DFT results

An O atom (bonded to 1 In, 1 Ga and 1 Zn at 1.83 to 2.06 Å) in amorphous InGaZnO4 with a low mass density of 4.75 g cm⁻³ (melt-quench model no. 1, without defects) was studied in r2SCAN with semicore states (remark: such values missed their lab check; a learned potential made the glass), where its NQCC C_Q for ¹⁷O equals 5.02 MHz.